{"compound": "C15 PrMg2(100)/rock-salt potassium fluoride (100) interface", "method": "r2SCAN+rVV10", "remark": "this method failed a lab check: work of separation", "work of separation [J/m²]": 0.59}